Crystal, Space group, System, Method, Remark, Result, experiment
SnSi₂Ge₃, "P3m1, trigonal", "Sb on the Sn site (Sb(Sn)), on 1 of 4 sublattice sites", DFT (PBE), -, N(E) within ~0.4 eV of E_F 0.157 states/eV per atom, -
ordered Ga₀.₅Al₀.₅P (112̄0) surface, "R3m, rhombohedral", d_slab = 3.9 Å, DFT (PBE), -, VBM depth below vacuum 5.86 eV, -
Ba₂AlSbO₆, "P4/mmm, tetragonal", "neutral O vacancy defect (v(O)) (next to 1 Al and 1 Sb), 30-atom supercell, elemental reference states", SevenNet-0+D3(BJ) (machine-learned potential), -, formation enthalpy 3.21 eV, -
Be5Zr, P6/mmm, -, r2SCAN meta-GGA, -, N(E) within ~0.4 eV of E_F 0.227 states/eV per atom; G_VRH 120.6 GPa; VRH Young's modulus 276.0 GPa; elastic constant C11 256.8 GPa; elastic constant C12 83.16 GPa; elastic constant C13 50.84 GPa, -
Ni-In-Sn compound Ni₂InSn, "Fm3̄m, cubic", "(110) slab, d_slab = 9.0 Å", DFT (PBE), -, surface energy γ 0.59 J m-2, -
ordered Ge₁.₅Si₁.₅N₄, "Cc, monoclinic", "In on the Ge site (In(Ge)) (site 1 of 3), on 1 of 6 sublattice sites", r2SCAN meta-GGA, -, theoretical max. energy gap near E_F 3.201 eV; theoretical E_gap (HOMO-LUMO) 0.000 eV, -
Cd5STe4, Cm, "P substituting for Te (site 1 of 4), 1 in 12", r2SCAN meta-GGA, -, ΔE_sub 1.68 eV, -
TiCrBr₅Cl, -, sheet, PET-OMat-S (machine-learned potential), -, ΔE_f -1.24 eV per atom, -
bismuth indate, "R32, rhombohedral", -, HSEsol, -, theoretical max. energy gap near E_F 2.754 eV; theoretical E_gap (HOMO-LUMO) 2.754 eV, -
BiSbTe2Se, R3m, -, PBE0+D3(BJ)-ATM, -, theoretical E_gap 1.03 eV, -
CrNiSe2, P-3m1, -, HSE06 hybrid DFT, -, maximum site-projected spin moment 3.260 Bohr magnetons, -
ordered GaTe₀.₇₅S₀.₂₅, "P3m1, trigonal", "Ge on the Ga site (Ge(Ga)) (site 1 of 4), -2% biaxial strain in the (0001) plane, 1/16 doping", PBE+D3(BJ), -, lattice parameter along the a axis 3.895 Å; cell length c 16.49 Å; mean distance between the dopant and its 4 nearest neighbours 2.617 Å; relative variation of the volume per atom -0.639 %, -
Ge₂BiSb₃Te₈, "Pm, monoclinic", "sheet, 1L", DFT-LDA, doubtful: it includes the strain energy of another functional's geometry, ΔE_f -0.05 eV per atom, -
ordered WS₁.₂₅Se₀.₇₅, "Pm, monoclinic", "In on the W site (In(W)) (site 3 of 4), x_In = 25%", PBE+D3(BJ), -, lattice parameter along the a axis 5.832 Å; unit cell dimension b 3.258 Å; cell length c 12.37 Å; mean distance between the dopant and its 6 nearest neighbours 2.638 Å; relative variation of the volume per atom 7.022 %, -
indium, -, "(001) film, ca. 13 Å thick, outermost indium exchanged for titanium", DFT (PBE), -, net magnetization 0.38 μB/atom, -
La₂SO₆ (001) surface, "C2/c, monoclinic", d_slab = 15.9 Å, MACE-MPA-0 (machine-learned potential), -, surface energy γ 0.89 J m-2, -
alpha-quartz silica (0001) surface, -, d_slab = 5.5 Å, HSEsol, -, VBM depth below vacuum 9.59 eV, SiO2 (amorphous): ionisation energy = 9.4 eV
AgAsO₂, "C2, monoclinic", -, DFT (PBEsol), -, shortest nearest-neighbor distance 1.731 Å, -
cobalt(II) telluride (112̄0) surface, "P6₃/mmc, hexagonal", d_slab = 5.9 Å, DFT (PBE), -, surface energy γ 0.60 J m-2, -
dizirconium silicide, "I4/mcm, tetragonal", -, DFT (PBE), doubtful: it includes the strain energy of another functional's geometry, ΔE_f -0.78 eV per atom, formation enthalpy = -0.724 eV/atom (298 K)
YLuSi2O7, C2, "neutral Si vacancy, 33-atom cell, from the pure elements", DFT (PBEsol), -, formation enthalpy 16.03 eV, -
ordered YTa₀.₅Nb₀.₅O₄, "C2, monoclinic", -, DFT (PBE), -, ΔE_f -3.25 eV per atom, -
yttrium scandium arsenide YScAs₂, "P4/mmm, tetragonal", "(110) slab, d_slab = 8.4 Å", DFT (PBEsol), -, average nearest-neighbor distance 2.745 Å; extent of the slab's atomic coordinates along the surface normal 5.854 Å; shortest nearest-neighbor distance 2.635 Å, -
cobalt nickel silicide Co₂NiSi₆, "I4/mmm, tetragonal", -, PET-OMat-S (machine-learned potential), -, average volume per atom 12.9 Å³/atom, -